Computed values

According to B2GP-PLYP-D3(BJ)//ωB97X-D3(BJ), gaseous MoF3Cl (name: chlorotrifluoromolybdenum) (remark: not checked against measurements) has a vertical ionization energy of 9.51 eV, an adiabatic ionization energy of 9.23 eV, a vertical electron affinity of 1.04 eV, an adiabatic electron affinity of 2.43 eV and an anion vertical detachment energy of 3.89 eV.